## 9R-BaMnO3 in R-3m
r²SCAN+U results
total magnetic moment per atom: 0.00 μ_B/atom

## BiCu2Br6 in C2/m
r²SCAN+rVV10 results
total magnetic moment per atom: 0.11 μ_B/atom

## C₁₈H₆Mn₃O₁₂ in #14
r²SCAN+rVV10 results
total magnetic moment per atom: 0.04 μ_B/atom

## V₂CuF₁₂ in #2
r²SCAN+rVV10 results
total magnetic moment per atom: 0.07 μ_B/atom

## C10H14CuN2O6Se in P-1
r²SCAN+rVV10 results
total magnetic moment per atom: 0.00 μ_B/atom

## FeMnCoS₄ in #91
r²SCAN results
total magnetic moment per atom: 0.74 μ_B/atom

## GaAuMn₄N₂ in #187
r²SCAN results
total magnetic moment per atom: 0.00 μ_B/atom

## MnMo₂V₆ in #12
r²SCAN results
total magnetic moment per atom: 0.00 μ_B/atom

## WMnRh2 in P4/mmm
r²SCAN results
total magnetic moment per atom: 0.65 μ_B/atom

## CrMnCl₆ in #5
r²SCAN+U+rVV10 results
total magnetic moment per atom: 0.00 μ_B/atom

## ZnNaRb₂F₆ in #225
r²SCAN results
total magnetic moment per atom: 0.10 μ_B/atom

## Ir₃RhCo₂ in #166
r²SCAN results
total magnetic moment per atom: 0.00 μ_B/atom